Relaxed structures from a DFT study of Fe on Ga's site at the Ga core of the Lomer edge dislocation in GaAs (F-43m)

They can include metastable forms and reference structures, such as a clean host or a free molecule. Learned potentials proposed many of the starting structures, and made any amorphous part.

The defect in the dipole's cell (As280FeGa279, charge +2, net moment 4.9 μB), relaxed in r2SCAN:
560
Lattice="19.9079 -20.1493 -2.0116 19.9108 20.1493 1.9971 0 0 16.0337" pbc="T T T"
Ga 19.946 -18.005 -0.009
As 22.041 -16.569 -0.012
As 18.069 -16.511 -0.01
Ga 20.446 -12.253 -0.011
Ga 24.437 -12.288 -0.012
Ga 16.55 -12.14 -0.008
Ga 12.633 -11.974 -0.005
As 26.512 -10.886 -0.011
As 18.537 -10.754 -0.01
As 22.458 -10.817 -0.012
As 10.617 -10.665 -0.004
As 14.64 -10.673 -0.008
Ga 8.631 -6.667 -0.001
Ga 12.613 -6.664 -0.007
Ga 16.519 -6.564 -0.01
Ga 20.383 -6.48 -0.01
Ga 24.388 -6.474 -0.011
Ga 28.473 -6.381 -0.011
Ga 32.581 -6.382 -0.011
As 10.623 -5.356 -0.005
As 6.721 -5.221 -0.001
As 14.526 -5.213 -0.009
As 18.371 -5.034 -0.009
As 22.329 -5.03 -0.009
As 26.362 -4.977 -0.01
As 34.691 -4.977 -0.012
As 30.527 -4.857 -0.011
Ga 9.405 -1.241 -0.006
Ga 11.861 -1.22 -0.005
Ga 5.553 -0.821 -0.002
Fe 15.579 -0.83 -0.007
Ga 19.692 -0.765 -0.007
Ga 1.535 -0.743 0
Ga 23.731 -0.704 -0.008
Ga 37.317 -0.699 -0.014
Ga 27.822 -0.622 -0.01
Ga 33.227 -0.621 -0.013
As 19.548 -19.404 1.995
Ga 18.291 -15.096 1.995
Ga 22.26 -15.145 1.993
As 20.329 -13.675 1.992
As 24.347 -13.743 1.992
As 16.475 -13.515 1.996
Ga 18.542 -9.362 1.994
Ga 22.464 -9.372 1.993
Ga 26.505 -9.397 1.993
Ga 10.619 -9.322 1.999
Ga 14.638 -9.328 1.996
As 8.606 -8.009 2.002
As 12.632 -8.006 1.996
As 16.589 -7.931 1.995
As 20.48 -7.902 1.994
As 24.47 -7.932 1.994
As 28.514 -7.878 1.993
Ga 10.631 -4.027 2
Ga 6.846 -3.859 2.003
Ga 14.414 -3.833 1.979
Ga 18.171 -3.635 2.005
Ga 22.144 -3.604 1.996
Ga 26.229 -3.523 1.994
Ga 34.826 -3.522 1.992
Ga 30.528 -3.364 1.993
As 8.801 -2.513 1.997
As 12.455 -2.501 2.002
As 5.117 -2.212 2.002
As 16.16 -2.166 1.957
As 20.059 -2.155 2.001
As 24.065 -2.118 1.996
As 36.987 -2.117 1.991
As 28.227 -2.023 1.994
As 32.825 -2.023 1.992
Ga 8.184 1.91 2.002
Ga 12.998 1.927 2.001
Ga 4.053 2.096 2.002
Ga 17.138 2.071 1.998
Ga 21.187 2.136 1.997
Ga 25.129 2.204 1.996
Ga 35.919 2.207 1.989
Ga 28.792 2.684 1.994
Ga 32.257 2.684 1.993
As 10.598 3.12 2.006
As 6.238 3.462 1.998
As 14.971 3.46 2.004
As 19.078 3.553 1.988
As 23.064 3.632 1.997
As 26.768 3.936 1.995
As 34.279 3.937 1.991
As 30.524 4.282 1.993
Ga 8.6 7.719 2.001
Ga 12.629 7.717 2.001
Ga 16.702 7.859 2
Ga 20.692 7.891 1.999
Ga 24.591 8.008 1.997
Ga 28.51 8.177 1.994
As 10.615 9.241 2
As 14.627 9.26 2
As 18.682 9.329 2
As 22.602 9.391 1.998
As 26.502 9.475 1.997
Ga 24.634 13.586 1.999
Ga 16.759 13.677 2
Ga 20.764 13.67 1.999
As 18.817 15.121 1.998
As 22.778 15.112 1.998
Ga 19.946 -18.005 4
As 22.041 -16.569 3.996
As 18.069 -16.511 3.999
Ga 20.446 -12.253 3.997
Ga 24.437 -12.288 3.997
Ga 16.55 -12.14 4
Ga 12.633 -11.973 4.003
As 26.512 -10.886 3.998
As 18.536 -10.754 3.999
As 22.458 -10.817 3.997
As 10.617 -10.664 4.003
As 14.64 -10.672 4
Ga 8.63 -6.669 4.007
Ga 12.614 -6.657 3.993
Ga 16.512 -6.562 3.998
Ga 20.385 -6.482 4
Ga 24.388 -6.472 3.998
Ga 28.472 -6.381 3.997
Ga 32.581 -6.382 3.997
As 10.619 -5.356 4.003
As 6.721 -5.221 4.006
As 14.526 -5.202 3.989
As 18.371 -5.042 4.006
As 22.329 -5.03 4.001
As 26.362 -4.976 3.998
As 34.691 -4.977 3.997
As 30.527 -4.857 3.997
Ga 9.402 -1.237 4.005
Ga 11.836 -1.232 4.009
Ga 5.549 -0.822 4.008
Ga 15.674 -0.821 3.997
Ga 1.533 -0.743 4.008
Ga 19.699 -0.745 4.001
Ga 23.736 -0.7 4
Ga 37.316 -0.699 3.995
Ga 27.824 -0.622 3.999
Ga 33.228 -0.621 3.996
As 7.745 0.524 4.003
As 13.481 0.537 3.999
As 3.67 0.693 4.005
As 17.557 0.691 4.007
As 21.591 0.744 4.002
As 25.627 0.819 4.001
As 35.424 0.82 3.994
As 29.282 1.347 3.998
As 31.769 1.347 3.997
Ga 10.608 4.642 4.011
Ga 6.405 4.907 4.004
Ga 14.821 4.907 4.007
Ga 18.868 4.988 3.997
Ga 22.847 5.048 4.001
Ga 26.679 5.308 3.999
Ga 34.372 5.308 3.995
Ga 30.526 5.581 3.997
As 8.577 6.215 4.006
As 12.646 6.212 4.006
As 16.789 6.402 4.004
As 20.803 6.46 3.998
As 24.662 6.631 4
As 28.516 6.843 3.998
As 32.535 6.843 3.996
Ga 10.617 10.745 4.005
Ga 14.638 10.752 4.004
Ga 18.679 10.776 4.004
Ga 22.6 10.785 4.003
Ga 26.508 10.821 4.001
As 16.674 12.216 4.004
As 20.663 12.246 4.003
As 24.555 12.217 4.002
As 12.629 12.271 4.004
Ga 22.976 16.523 4.002
Ga 19.005 16.552 4.003
As 21.089 18.002 4.001
As 19.547 -19.404 6.004
Ga 18.291 -15.096 6.003
Ga 22.26 -15.145 6.001
As 20.329 -13.675 6.001
As 24.348 -13.744 6
As 16.475 -13.515 6.005
Ga 18.541 -9.36 6.002
Ga 22.464 -9.371 6.002
Ga 26.504 -9.395 6.002
Ga 10.62 -9.319 6.005
Ga 14.635 -9.327 6.004
As 8.604 -8.01 6.01
As 12.632 -8 6
As 16.586 -7.929 6.003
As 20.48 -7.902 6.004
As 24.469 -7.931 6.002
As 28.513 -7.878 6.002
Ga 10.619 -4.028 6.01
Ga 6.84 -3.862 6.013
Ga 14.395 -3.858 6.003
Ga 18.17 -3.623 6.003
Ga 22.141 -3.597 6.004
Ga 26.228 -3.521 6.002
Ga 34.825 -3.522 6.001
Ga 30.527 -3.363 6.001
As 8.789 -2.514 6.005
As 12.445 -2.512 6.01
As 5.113 -2.213 6.01
As 16.118 -2.209 6.005
As 20.057 -2.146 6.006
As 24.066 -2.117 6.004
As 36.986 -2.117 5.999
As 28.227 -2.023 6.003
As 32.825 -2.023 6
Ga 8.187 1.908 6.008
Ga 13.04 1.91 6.009
Ga 4.054 2.095 6.01
Ga 17.171 2.097 6.011
Ga 21.193 2.143 6.006
Ga 25.133 2.206 6.005
Ga 35.919 2.207 5.998
Ga 28.793 2.684 6.002
Ga 32.258 2.684 6.001
As 10.612 3.106 6.009
As 6.24 3.461 6.006
As 14.987 3.463 6.011
As 19.096 3.577 6.008
As 23.07 3.636 6.007
As 26.771 3.937 6.004
As 34.28 3.937 6
As 30.526 4.283 6.002
Ga 8.6 7.719 6.01
Ga 12.63 7.718 6.009
Ga 16.703 7.859 6.009
Ga 20.691 7.887 6.005
Ga 24.591 8.007 6.005
Ga 28.51 8.177 6.002
As 10.616 9.241 6.009
As 14.627 9.26 6.008
As 18.683 9.329 6.008
As 22.601 9.388 6.005
As 26.501 9.475 6.004
Ga 24.634 13.585 6.007
Ga 16.759 13.676 6.008
Ga 20.764 13.669 6.007
As 18.817 15.121 6.007
As 22.777 15.111 6.006
Ga 19.946 -18.005 8.008
As 22.041 -16.569 8.005
As 18.069 -16.511 8.007
Ga 20.445 -12.252 8.005
Ga 24.437 -12.289 8.004
Ga 16.549 -12.138 8.009
Ga 12.632 -11.972 8.012
As 26.512 -10.886 8.005
As 18.535 -10.753 8.006
As 22.458 -10.818 8.005
As 10.619 -10.658 8.012
As 14.639 -10.671 8.009
Ga 8.627 -6.67 8.016
Ga 12.606 -6.666 8.009
Ga 16.511 -6.561 8.007
Ga 20.38 -6.477 8.007
Ga 24.386 -6.471 8.006
Ga 28.472 -6.381 8.006
Ga 32.581 -6.382 8.005
As 10.614 -5.359 8.012
As 6.718 -5.223 8.016
As 14.514 -5.219 8.008
As 18.366 -5.034 8.008
As 22.327 -5.027 8.008
As 26.362 -4.976 8.006
As 34.69 -4.977 8.005
As 30.526 -4.857 8.006
Ga 9.399 -1.24 8.011
Ga 11.834 -1.238 8.013
Ga 5.548 -0.823 8.015
Ga 15.677 -0.814 8.01
Ga 1.533 -0.744 8.016
Ga 19.698 -0.742 8.01
Ga 23.736 -0.699 8.008
Ga 37.316 -0.699 8.003
Ga 27.824 -0.622 8.007
Ga 33.228 -0.621 8.004
As 7.744 0.524 8.01
As 13.482 0.529 8.014
As 3.67 0.692 8.013
As 17.559 0.694 8.012
As 21.592 0.745 8.01
As 25.628 0.819 8.009
As 35.425 0.82 8.002
As 29.283 1.347 8.006
As 31.769 1.348 8.005
Ga 10.614 4.635 8.013
Ga 6.406 4.906 8.011
Ga 14.823 4.908 8.014
Ga 18.877 5.002 8.014
Ga 22.85 5.051 8.011
Ga 26.681 5.31 8.008
Ga 34.372 5.309 8.004
Ga 30.526 5.582 8.006
As 8.581 6.211 8.012
As 12.648 6.211 8.013
As 16.79 6.404 8.014
As 20.81 6.469 8.014
As 24.665 6.633 8.01
As 28.518 6.845 8.008
As 32.535 6.844 8.005
Ga 10.617 10.746 8.013
Ga 14.639 10.751 8.013
Ga 18.68 10.775 8.013
Ga 22.598 10.781 8.012
Ga 26.507 10.82 8.009
As 16.674 12.216 8.012
As 20.663 12.245 8.011
As 24.553 12.214 8.01
As 12.63 12.271 8.013
Ga 22.973 16.522 8.011
Ga 19.004 16.551 8.011
As 21.086 18.002 8.009
As 19.548 -19.404 10.012
Ga 18.291 -15.096 10.011
Ga 22.259 -15.145 10.009
As 20.328 -13.675 10.009
As 24.347 -13.743 10.008
As 16.475 -13.515 10.013
Ga 18.541 -9.361 10.011
Ga 22.464 -9.372 10.008
Ga 26.505 -9.396 10.009
Ga 10.62 -9.319 10.02
Ga 14.635 -9.327 10.013
As 8.605 -8.01 10.021
As 12.632 -8.001 10.018
As 16.586 -7.929 10.011
As 20.48 -7.902 10.009
As 24.469 -7.932 10.009
As 28.513 -7.878 10.01
Ga 10.62 -4.028 10.016
Ga 6.84 -3.862 10.021
Ga 14.396 -3.858 10.011
Ga 18.17 -3.624 10.012
Ga 22.141 -3.597 10.012
Ga 26.228 -3.521 10.011
Ga 34.825 -3.522 10.009
Ga 30.527 -3.363 10.01
As 8.79 -2.515 10.014
As 12.445 -2.513 10.018
As 5.113 -2.213 10.019
As 16.119 -2.209 10.015
As 20.057 -2.147 10.014
As 24.065 -2.117 10.012
As 36.986 -2.117 10.007
As 28.227 -2.023 10.011
As 32.825 -2.023 10.009
Ga 8.188 1.908 10.014
Ga 13.04 1.91 10.019
Ga 4.054 2.095 10.018
Ga 17.17 2.096 10.014
Ga 21.193 2.143 10.015
Ga 25.133 2.206 10.013
Ga 35.919 2.207 10.006
Ga 28.793 2.684 10.01
Ga 32.258 2.684 10.01
As 10.613 3.106 10.016
As 6.24 3.461 10.014
As 14.987 3.462 10.018
As 19.095 3.575 10.02
As 23.07 3.636 10.016
As 26.771 3.937 10.012
As 34.28 3.937 10.008
As 30.526 4.283 10.01
Ga 8.6 7.72 10.015
Ga 12.63 7.718 10.017
Ga 16.704 7.858 10.019
Ga 20.691 7.887 10.022
Ga 24.591 8.008 10.015
Ga 28.512 8.181 10.011
As 10.616 9.241 10.017
As 14.627 9.26 10.018
As 18.683 9.329 10.019
As 22.602 9.389 10.019
As 26.502 9.476 10.015
Ga 24.631 13.584 10.015
Ga 16.758 13.676 10.016
Ga 20.762 13.669 10.016
As 18.816 15.121 10.015
As 22.776 15.111 10.014
Ga 19.946 -18.005 12.017
As 22.041 -16.569 12.013
As 18.069 -16.511 12.015
Ga 20.446 -12.253 12.013
Ga 24.436 -12.288 12.013
Ga 16.55 -12.139 12.017
Ga 12.633 -11.973 12.02
As 26.512 -10.886 12.013
As 18.536 -10.754 12.014
As 22.457 -10.817 12.013
As 10.617 -10.664 12.022
As 14.64 -10.672 12.017
Ga 8.631 -6.668 12.026
Ga 12.615 -6.658 12.025
Ga 16.513 -6.563 12.016
Ga 20.385 -6.482 12.014
Ga 24.388 -6.473 12.014
Ga 28.472 -6.381 12.014
Ga 32.581 -6.382 12.014
As 10.62 -5.357 12.022
As 6.722 -5.22 12.026
As 14.527 -5.205 12.025
As 18.372 -5.042 12.01
As 22.329 -5.03 12.014
As 26.362 -4.976 12.014
As 34.691 -4.977 12.013
As 30.526 -4.857 12.014
Ga 9.402 -1.236 12.017
Ga 11.836 -1.232 12.016
Ga 5.549 -0.822 12.022
Ga 15.674 -0.824 12.024
Ga 1.533 -0.743 12.024
Ga 19.698 -0.746 12.019
Ga 23.735 -0.7 12.016
Ga 37.316 -0.699 12.011
Ga 27.824 -0.622 12.015
Ga 33.228 -0.621 12.013
As 7.745 0.524 12.017
As 13.482 0.536 12.03
As 3.671 0.693 12.021
As 17.556 0.689 12.019
As 21.591 0.743 12.018
As 25.627 0.819 12.018
As 35.424 0.82 12.01
As 29.282 1.347 12.014
As 31.769 1.347 12.014
Ga 10.608 4.643 12.014
Ga 6.404 4.907 12.019
Ga 14.82 4.907 12.021
Ga 18.867 4.986 12.03
Ga 22.847 5.048 12.021
Ga 26.679 5.309 12.016
Ga 34.371 5.309 12.012
Ga 30.525 5.582 12.014
As 8.577 6.215 12.019
As 12.646 6.212 12.02
As 16.789 6.402 12.025
As 20.803 6.459 12.029
As 24.662 6.631 12.02
As 28.517 6.845 12.015
As 32.534 6.844 12.013
Ga 10.617 10.746 12.021
Ga 14.638 10.752 12.021
Ga 18.679 10.776 12.022
Ga 22.601 10.786 12.022
Ga 26.508 10.821 12.02
As 16.673 12.216 12.021
As 20.663 12.246 12.02
As 24.556 12.217 12.021
As 12.629 12.271 12.021
Ga 22.973 16.523 12.019
Ga 19.004 16.551 12.019
As 21.086 18.002 12.017
As 19.549 -19.404 14.021
Ga 18.291 -15.096 14.02
Ga 22.26 -15.145 14.018
As 20.329 -13.675 14.017
As 24.347 -13.743 14.016
As 16.475 -13.515 14.021
Ga 18.542 -9.362 14.019
Ga 22.464 -9.372 14.018
Ga 26.505 -9.397 14.018
Ga 10.619 -9.322 14.026
Ga 14.638 -9.328 14.022
As 8.606 -8.01 14.029
As 12.632 -8.006 14.023
As 16.589 -7.931 14.02
As 20.48 -7.902 14.019
As 24.47 -7.932 14.018
As 28.513 -7.878 14.018
Ga 10.634 -4.027 14.025
Ga 6.846 -3.858 14.032
Ga 14.415 -3.836 14.032
Ga 18.17 -3.636 14.01
Ga 22.144 -3.604 14.019
Ga 26.229 -3.523 14.019
Ga 34.826 -3.522 14.017
Ga 30.528 -3.364 14.018
As 8.802 -2.514 14.02
As 12.457 -2.501 14.025
As 5.118 -2.212 14.027
As 20.058 -2.155 14.019
As 24.065 -2.118 14.02
As 36.987 -2.117 14.016
As 28.227 -2.023 14.02
As 32.825 -2.023 14.017
Ga 8.184 1.91 14.021
Ga 12.997 1.926 14.027
Ga 4.053 2.095 14.026
Ga 17.135 2.069 14.027
Ga 21.186 2.136 14.024
Ga 25.129 2.205 14.022
Ga 35.919 2.207 14.015
Ga 28.791 2.684 14.018
Ga 32.257 2.684 14.018
As 10.598 3.12 14.019
As 6.238 3.462 14.023
As 14.97 3.458 14.026
As 19.077 3.55 14.041
As 23.064 3.632 14.026
As 26.769 3.936 14.02
As 34.279 3.937 14.016
As 30.524 4.283 14.018
Ga 8.6 7.719 14.024
Ga 12.629 7.717 14.025
Ga 16.702 7.859 14.027
Ga 20.692 7.891 14.027
Ga 24.591 8.008 14.023
Ga 28.51 8.177 14.02
As 10.615 9.241 14.025
As 14.627 9.26 14.026
As 18.682 9.329 14.027
As 22.602 9.391 14.025
As 26.501 9.476 14.023
Ga 24.635 13.587 14.025
Ga 16.759 13.677 14.025
Ga 20.764 13.67 14.024
As 18.817 15.121 14.024
As 22.777 15.112 14.023
As 16.159 -2.169 14.065
As 7.753 0.527 16.027
As 13.489 0.581 16.032
As 17.51 0.619 16.032
As 3.674 0.693 16.03
As 21.58 0.738 16.027
As 25.622 0.818 16.026
As 35.425 0.82 16.019
As 29.281 1.347 16.023
As 31.767 1.347 16.022
Ga 10.609 4.643 16.03
Ga 6.404 4.907 16.028
Ga 14.82 4.904 16.031
Ga 18.87 4.995 16.03
Ga 22.847 5.049 16.028
Ga 26.679 5.308 16.024
Ga 34.372 5.308 16.021
Ga 30.525 5.581 16.023
As 8.577 6.215 16.029
As 12.646 6.211 16.03
As 16.787 6.402 16.031
As 20.805 6.463 16.03
As 24.662 6.631 16.027
As 28.516 6.843 16.024
As 32.535 6.843 16.021
Ga 10.617 10.745 16.03
Ga 14.638 10.752 16.03
Ga 18.679 10.777 16.03
Ga 22.6 10.786 16.029
Ga 26.508 10.821 16.027
As 16.673 12.217 16.029
As 20.663 12.247 16.028
As 24.556 12.217 16.028
As 12.629 12.271 16.029
Ga 22.976 16.523 16.027
Ga 19.005 16.552 16.028
As 21.089 18.002 16.026
